Simulation summary

We ran LDA on IrCuAl<sub>2</sub> (P4/mmm, no. 123) and found that its average volume per atom is 12.8 Å^3/atom. When C3IN (P21/m) is calculated with HSE06+D3, the average volume per atom is 23.2 Å^3/atom. When Sr<sub>2</sub>MgLi (P4mm, no. 99) is calculated with PET-OMAD-S (machine-learned potential), the average volume per atom is 35.7 Å^3/atom. We ran HSE06 on TiNbVW (F-43m) (at 4.5 GPa) and found that its average volume per atom is 15.4 Å^3/atom. We ran TM on NaSrBi (F-43m, no. 216) and found that its average volume per atom is 38.1 Å^3/atom. When Ba2MgCdZn2Se6 (C2/m) is calculated with PBEsol, the average volume per atom is 24.9 Å^3/atom. We ran PBEsol on KAuC<sub>2</sub> (P4<sub>2</sub>/mmc, no. 131) and found that its average volume per atom is 24.4 Å^3/atom. When Y<sub>6</sub>InBiO<sub>2</sub> (Fm-3m, no. 225) (+0.5% [110] uniaxial strain) is calculated with LDA, the average volume per atom is 20.8 Å^3/atom.